Calculated properties

Task: estimate the SevenNet-l3i5 (machine-learned potential) result for CaSrHf2O6 (P4/mmm) (remark: without LO-TO splitting).
Answer: highest optical phonon frequency at Γ 827 cm^-1

Task: estimate the PBEsol result for an ultrathin sheet of Hf2Se3S (uniaxially strained by +1.6% along a shortest lattice vector, transverse dimensions unchanged).
Answer: CBM depth below vacuum 5.10 eV

Q: What does PBEsol give for Ba3P6N8O6 (P-3)?
A: The calculated VBM–CBM gap is 4.49 eV.

Q: What does PET-MAD-S 1.6 (machine-learned potential) give for GeSi5N8 (Pm) (remark: without LO-TO splitting)?
A: The highest optical phonon frequency at Γ is 1038 cm^-1.